{"formula": "HfVS2Se2", "case": "neutral S vacancy (next to 1 Hf and 2 V) in a sheet, 36-atom cell, from the pure elements", "xc": "GGA-PBEsol", "formation enthalpy [eV]": 1.37}
{"formula": "CuAlTe2", "case": "neutral Al vacancy in a sheet, 36-atom cell, from the pure elements", "xc": "r²SCAN", "remark": "doubtful", "formation enthalpy [eV]": 2.09}
{"formula": "TaMo3Se4Te4", "sg": "Cm", "case": "neutral Te-on-Mo antisite (site 3 of 3), 24-atom cell, from the pure elements", "xc": "r2SCAN+rVV10", "formation enthalpy [eV]": 3.55}
{"formula": "Cu3Au2Pt", "sg": "C2/m", "case": "neutral copper antisite on the platinum site, 36-atom cell, μ_i = μ_i(pure element)", "xc": "MACE-MPA-0 (machine-learned potential)", "formation enthalpy [eV]": 0.36}
{"formula": "PtHf6Te2", "sg": "P31m", "case": "neutral tellurium-site vacancy, 27-atom cell, μ_i = μ_i(pure element)", "xc": "r²SCAN", "formation enthalpy [eV]": 3.81}
{"formula": "ZnIrY", "sg": "Cmcm", "case": "neutral zinc antisite on the iridium site, 36-atom cell, μ_i = μ_i(pure element)", "xc": "r2SCAN+SOC", "formation enthalpy [eV]": 0.83}
{"formula": "PtLa3Si3", "sg": "P-1", "case": "neutral silicon-site vacancy (next to 2 Si), 28-atom cell, μ_i = μ_i(pure element)", "xc": "HSE", "remark": "doubtful: it includes the strain energy of another functional's geometry", "formation enthalpy [eV]": 2.51}
{"formula": "Cu5Pt6As", "sg": "Immm", "case": "neutral platinum-site vacancy (next to 1 As, 7 Cu and 4 Pt), 36-atom cell, μ_i = μ_i(pure element)", "xc": "BEEF-vdW", "remark": "doubtful: it includes the strain energy of another functional's geometry", "formation enthalpy [eV]": 0.94}
{"formula": "CuPd6Nb", "sg": "P4/mmm", "case": "neutral palladium-site vacancy (next to 4 Nb and 8 Pd), 32-atom cell, μ_i = μ_i(pure element)", "xc": "GGA-PBEsol", "formation enthalpy [eV]": 1.91}
{"formula": "Sn2HfGeO8", "sg": "Cm", "case": "neutral oxygen-site vacancy (site 6 of 8), 36-atom cell, μ_i = μ_i(pure element)", "xc": "r²SCAN", "formation enthalpy [eV]": 5.38}
{"formula": "MnTa2", "sg": "I4/mmm", "case": "neutral tantalum-site vacancy, supercell of 27 atoms, under tantalum-rich conditions", "xc": "r²SCAN", "formation enthalpy [eV]": 4.55}
{"formula": "CuIr2La2", "sg": "C2/m", "case": "neutral copper-site vacancy, 30-atom cell, μ_i = μ_i(pure element)", "xc": "r2SCAN+SOC", "remark": "doubtful: it includes the strain energy of another functional's geometry", "formation enthalpy [eV]": 1.06}